A surface O atom (bonded to In, and to Sn of the adsorbate; accepting an H bond from O; 0.7 Å above the adsorbate-free surface's top heavy atom) beside the adsorbed product of the step O-H* + Sn(NMe2)4 → O-Sn(NMe2)3* + HNMe2 on hydroxylated bixbyite In2O3(111), with 3.4 bridging OH per nm² (coverage 0.56 per nm²) was studied in r2SCAN+rVV10 (remark: the product may have lower forms), where its O–In bond length equals 2.11 Å, its O–Sn bond length to the adsorbate equals 1.92 Å and its H-to-acceptor distance in the hydrogen bond received from oxygen equals 1.95 Å.